Q: What does transition-state theory on r2SCAN+rVV10 give for the reaction O-H* + Ru(EtCp)(dmpd) → O-Ru(EtCp)* + Hdmpd (Ru(EtCp)(dmpd) = (2,4-dimethylpentadienyl)(ethylcyclopentadienyl)ruthenium) at a full inhibitor layer of acetic acid (bound by AcOH + OH* → C2H3O2* + H2O; 3.4 per nm²), less one molecule per cell, on amorphous SiO2 with 4.1 OH/nm² (1.45 nm² surface unit cell, gas-phase pressure of 10 Pa) (remark: not checked against measurements; one patch of a glass that a learned potential made; the slab has a lower form; with estimated vibrations)?
A: The log10 of the rate constant of desorption of the gaseous product in s⁻¹ (250 °C) is 6.7 and the log10 of the reaction probability per collision (250 °C) is -11.9.